Calculated properties

compound & symmetry & case & theory & remark & isotropic ⁴⁷Ti hyperfine coupling a [MHz] & axial ⁴⁷Ti hyperfine coupling b (A∥ = a + 2b) [MHz] \\
\hline
anatase TiO2 & I41/amd & Y on Ti's site, charge 0, spin 1/2, about C2v symmetry, nucleus: Ti with 6 O at 1.82 to 2.14 Å, 2.14 Å from the atom with the most spin, mean of 2 alike & r2SCAN on HSE06 geometries & a lower, rearranged state exists; in a test radical the isotropic part was over 25% off the all-electron value & 3.95 & -0.17 \\